amorphous In-Zn oxide (In:Zn = 1:5), O atom (bonded to 1 In and 3 Zn; 3.36 Å from the defect) at an O vacancy holding two H (charge 0; as two H on metals; the missing O was bonded to 2 In and 2 Zn; nearest metals Zn at 2.1 Å, Zn at 2.1 Å, In at 2.2 Å, In at 2.8 Å and Zn at 3.2 Å) by HSE06 on r2SCAN geometries (remark: such values missed their lab check; a learned potential made the glass) => quadrupole coupling C_Q of ¹⁷O 2.31 MHz
amorphous In-Zn oxide (In:Zn = 1:3), O atom (bonded to 3 In and 1 Zn at 2.05 to 2.23 Å), defect-free, quenched sample 6 by r²SCAN (remark: such values missed their lab check; a learned potential made the glass) => quadrupole coupling C_Q of ¹⁷O 3.64 MHz, field-gradient asymmetry η 0.60
amorphous Ga-Zn oxide (Ga:Zn = 1:1), O atom (bonded to 1 Ga and 3 Zn; 3.50 Å from the defect) at an O vacancy (charge +2; the missing O was bonded to 2 Ga and 1 Zn; nearest metals Ga at 2.0 Å, Ga at 2.1 Å, Zn at 2.5 Å, Ga at 3.3 Å and Ga at 3.4 Å) by r²SCAN (remark: such values missed their lab check; a learned potential made the glass) => quadrupole coupling C_Q of ¹⁷O 1.35 MHz, field-gradient asymmetry η 0.74
amorphous In-Ga oxide (In:Ga = 1:1), O atom (bonded to 3 In and 1 Ga; 3.11 Å from the defect) at an O vacancy with one H 2.1 Å away (charge -1; as H on metal; the missing O was bonded to 1 In and 2 Ga; the metals nearest to the vacant site are Ga at 1.4 Å, In at 1.7 Å, Ga at 2.5 Å, Ga at 3.4 Å and Ga at 3.4 Å) by LAK on r2SCAN geometries (remark: such values missed their lab check; a learned potential made the glass; the structure isn't a minimum in HSE06; metals trap two of the electrons, and in HSE06 such forms are almost never as stable as charge +1; the sign means little, as η is near 1) => quadrupole coupling C_Q of ¹⁷O -1.26 MHz